DFT results

Compound; Symmetry; Case; Functional; Remark; Formation energy [eV]
C6 Hf4 Ta1 V1; P1; neutral missing Hf atom (Va_Hf) (site 4 of 4), 36-atom cell, from the pure elements; DFT-PBEsol; -; 7.88
C3 Nb1 Ta1 W2; R3m; neutral missing Ta atom (V_Ta), 28-atom cell, from the pure elements; DFT-HSE06; doubtful: it includes the strain energy of another functional's geometry; 3.03